First-principles data

At the PBE+D3(BJ) level, SiO2 in P6222 (remark: doubtful: it includes the strain energy of another functional's geometry) shows a relative energy vs. the C2221 polymorph of -6.27 meV atom⁻¹.